Calculated properties

We ran DFT-HSE06 on Sc on Hf's site next to W on Hf's site in monoclinic HfO2 (P21/c) (charge -1, spin 1, about C1 symmetry, nucleus: Hf with 7 O at 2.04 to 2.25 Å, 3.42 Å from the atom with the most spin) and found that its atomic spin population (Voronoi partitioning) is 0.006 electrons and its d contribution to the site's PAW-sphere spin magnetisation is 0.005 electrons.